Computed values

compound  space group  system  method  result
HfTi2BaO6  No. 123  -  GGA-PBEsol  mass density 7.244 g/cc; average nearest-neighbor distance 2.063 angstrom; a-axis length 3.900 angstrom; unit-cell parameter c 7.648 angstrom; average distance from the Ti site to its 6 nearest neighbors 1.945 angstrom
Hf3Mg2Ba3As10  No. 38  in the unit cell of Ba3Mg2Hf3Sb10  GGA-PBE  average nearest-neighbor distance 2.723 angstrom; avg. 1NN shell distance (As site) 3.067 angstrom
VTlO2F2  No. 4  -  PBE+U  atomic volume 17.0 Å^3/atom
Ni9Fe2Mn  No. 65  under biaxial strain of +1.6% in the (001) plane  GGA-PBEsol  atomic volume 10.8 Å^3/atom